Simulation summary

Q: What does LAK give for a (100)-oriented surface of rutile O2Ti [P42/mnm, tetragonal] (film 13.8 angstroms in thickness)?
A: The computed energy band gap is 2.74 eV.
In the lab, bulk O2Ti (rutile, P42/mnm) shows a band gap of 3.1 eV (bulk).

Task: estimate the GGA-PBE result for a (010)-oriented surface of orthorhombic AgCa2Ge [Amm2, orthorhombic] (film 3.9 angstroms in thickness).
Answer: DOS within ~0.2 eV of EF 0.623 states/eV per atom